DFT results

Compound  Case  Method  Remark  Result
Si-terminated CoSi₂(111)/N-terminated TaN(0001) (WC type) coincidence interface with Mn on the Co site  one solute atom per 0.86 nm², matched at 7:12 surface cells, rotated by 10.9°, TaN strained by -2.2% and -2.2%  RPBE  not checked against measurements; an idealized interface, with no sites tried inside the TaN; a lower structure may exist; the clean interface may be only metastable; the solute relaxes over 1 Å off that site  E_seg,min (from a substitutional site in bulk CoSi₂, negative if bound) -1.18 eV
substitutional C at a Si site of the coincidence interface joining Si-terminated CoSi₂(111) to N-terminated wurtzite AlN(0001̄)  substituting for Si 0.5 Å from the interface plane, one solute atom per 1.10 nm², matched at 9:13 surface cells, rotated by 13.9°, AlN strained by 0.7% and 0.7%  r2SCAN  not checked against measurements; an idealized interface, with no sites tried inside the AlN; may depend strongly on the coverage  segregation energy relative to a substitutional site in bulk CoSi₂ (negative = favorable segregation) -0.96 eV
atom of tungsten in place of silicon at the coincidence boundary between (0001)-oriented ruthenium and the Si-terminated (111) face of CoSi₂  substituting on the most compressed Si site, one solute atom per 0.86 nm², matched at 7:13 surface cells, rotated by 5.2°, Ru strained by 2% and 2%  r2SCAN  not checked against measurements; an idealized interface, with no sites tried inside the Ru  segregation energy relative to a substitutional site in bulk CoSi₂ (negative = favorable segregation) 1.12 eV
Cl on a Si site at the Σ5 (310)[001] symmetric tilt grain boundary of CaF2-type CoSi₂  substituting for Si 1.2 Å from the boundary plane, one solute atom per 0.89 nm²  r2SCAN  not checked against measurements  segregation energy relative to a substitutional site in bulk CoSi₂ (negative = favorable segregation) -0.51 eV